| Crystal | System | Method | Remark | Quadrupole coupling C_Q of ¹⁷O [MHz] |
|---|---|---|---|---|
| amorphous InGaZnO4 (cooled at 3 K/ps) | O atom (bonded to 1 Ga and 2 Zn; 2.00 Å from the defect) at interstitial H (charge +1; as a hydroxyl; nearest metals Zn at 2.4 Å, In at 2.6 Å, In at 2.7 Å, Zn at 2.9 Å and Zn at 3.0 Å) | HSE06 on r²SCAN geometries | such values missed their lab check; a learned potential made the glass | 4.61 |